DFT results

We ran DFT (r2SCAN) on neutral Hf$_{Cu}$ (site 4 of 4) in Hf-Cu-In compound HfCu$_{8}$In$_{3}$ in P3m1, no. 156 (36-atom simulation cell) and found that its average displacement of first-nearest-neighbor atoms away from the defect site is 0.077 Å and its largest displacement magnitude among host-lattice atoms is 0.145 Å.
When neutral Cu$_{Zr}$ in Zr-Ni-Cu-Al compound Zr$_{3}$NiCu$_{2}$Al$_{3}$ in P31m, no. 157 (27-atom simulation cell) is calculated with DFT (r2SCAN), the average displacement of first-nearest-neighbor atoms away from the defect site is -0.028 Å and the largest displacement magnitude among host-lattice atoms is 0.069 Å.
When neutral V$_{Pt}$ in PtSnS (platinum tin sulfide) in Pca2$_{1}$, no. 29 (24-atom simulation cell) is calculated with DFT (r2SCAN), the average displacement of first-nearest-neighbor atoms away from the defect site is 0.012 Å and the largest displacement magnitude among host-lattice atoms is 0.111 Å.
We ran DFT (r2SCAN) on neutral V$_{Ti}$ (site 3 of 3) in Ti$_{3}$HfC$_{2}$Si$_{2}$ in Pm, no. 6 (32-atom simulation cell) and found that its average displacement of first-nearest-neighbor atoms away from the defect site is 0.084 Å and its largest displacement magnitude among host-lattice atoms is 0.288 Å.